Simulation summary

According to DFT (PBE), cubic Pb4SeS3 in Pm-3m, no. 221 has a highest zone-centre vibration of the computed cell of 101.9 cm⁻¹.